Calculated properties

| Crystal | System | Functional | Remark | Result |
|---|---|---|---|---|
| O vacancy plus H close to the interface between orthorhombic-phase Hf0.5Zr0.5O2(100) and amorphous SiO2 | 5.9 Å from interface 1, on the orthorhombic Hf0.5Zr0.5O2 side | TASK | one site in one model; a metastable level in HSE06; the same calculation in HSE06 missed its lab check | position of the +1/0 level above the valence-band top of orthorhombic Hf0.5Zr0.5O2 4.55 eV; position of the 0/-1 level above the valence-band top of orthorhombic Hf0.5Zr0.5O2 4.41 eV |
| O vacancy plus N close to the interface between orthorhombic-phase Hf0.5Zr0.5O2(100) and amorphous Al2O3 | 0.0 angstroms inside the Al2O3 (amorphous) from interface 1 | HISS | one site in one model; includes a wider rearrangement of the stack; its depth differs with its charge; the same calculation in HSE06 missed its lab check | position of the +5/+4 level above the valence-band top of orthorhombic Hf0.5Zr0.5O2 1.47 eV |